Calculated properties

Task: estimate the ωB97M-V/SMD//B3LYP-D4 with no outer waters result for the aqueous conversion of [Cu(C4H4NO2)(H2O)] (linear, singlet, ligand bound by 1 amide N) to [Cu(C4H4NO2)(H2O)2] (T-shaped, singlet, ligand bound by 1 amide N) (balanced by liquid water; ligand, in any protonation state: succinimidate) (remark: not checked against measurements).
Answer: change in standard Gibbs free energy at 25 °C 4.6 kJ mol⁻¹

Task: estimate the ωB97M-V/C-PCM//B3LYP-D4 result for the aqueous cleavage of the Si-Si bond of SiH-Si under the dimer of a nine-atom cage cut from Si(100) and capped with H (a cluster model of silicon) by HF (3 further explicit waters, etchant at 1 mol/L, direct path with no adduct) (remark: this method missed its lab check; no saddle was found, so a constrained structure stands in for it).
Answer: Gibbs energy of the first transition state relative to the separated reactants (Si-F forms, Si-Si breaks and 2 H transfers, 25 °C) 130.3 kJ/mol

Q: What does a collision-limit estimate on ωB97M(2)//PBE0-D3(BJ) give for the gas-phase reaction [InF3]2 → 2 InF3 (remark: not checked against measurements)?
A: The common logarithm of an upper bound on the high-pressure-limit rate constant in s⁻¹ at 200 °C is -3.8, the common logarithm of an upper bound on the high-pressure-limit rate constant in s⁻¹ at 300 °C is 0.1 and the common logarithm of an upper bound on the high-pressure-limit rate constant in s⁻¹ at 400 °C is 2.8.

Q: What does DLPNO-CCSD(T)/CBS//B3LYP-D4 plus ωB97M-V/SMD solvation with no outer waters and a literature proton hydration energy give for the deprotonation of [Ru(NH₃)₅(H₂O)]²⁺ in water to give [Ru(NH₃)₅(OH)]⁺ and H⁺ (remark: the same calculation in ωB97M-V/SMD missed its lab check; the method's mean absolute error on like measurements is 4.4 log units)?
A: The pKa value at 25 °C is 15.5.

Q: What does r2SCAN give for an In atom (bonded to 6 O at 2.11 to 2.47 Å) in amorphous In-Ga-Zn-O (In:Ga:Zn = 2:1:1) (defect-free, quenched sample 3) (remark: such values missed their lab check, which had only other elements; a learned potential made the glass)?
A: The ¹¹⁵In NQCC (C_Q) is -93 MHz and the electric-field-gradient (EFG) asymmetry η is 0.51.

Q: What does a collision-limit estimate on PBE0-D3(BJ) give for the gas-phase reaction TeCl → Te + Cl (remark: not checked against measurements; spin-orbit coupling is treated only roughly)?
A: The common logarithm of an upper bound on the high-pressure-limit rate constant in s⁻¹ at 200 °C is -14.9, the common logarithm of an upper bound on the high-pressure-limit rate constant in s⁻¹ at 300 °C is -9.7 and the common logarithm of an upper bound on the high-pressure-limit rate constant in s⁻¹ at 400 °C is -6.1.

Task: estimate the RPBE//rev-vdW-DF2 result for the reaction H2* + Cl* → HCl* + H* on Al/Ni-terminated NiAl(110) precovered with 8.5 Cl per nm² (0.94 nm² cell) (remark: the barrier may be too high, as the path starts above the reactants' lowest state; the layer rearranges into a higher form than its reference, and a lower one may exist).
Answer: activation energy relative to the separately adsorbed reactants 1.39 eV, activation energy of the reverse reaction from the separately adsorbed products 1.48 eV and transition-state energy relative to that on the clean surface, both referenced to the gas phase 1.67 eV

Task: estimate the optB88-vdW//r2SCAN+rVV10 result for 3-hexyne adsorbed on hydroxylated monoclinic ZrO2(-111), with 4.5 bridging OH per nm² (1.33 nm² cell) (remark: not checked against measurements).
Answer: molecular E_ads, negative for exothermic adsorption -0.88 eV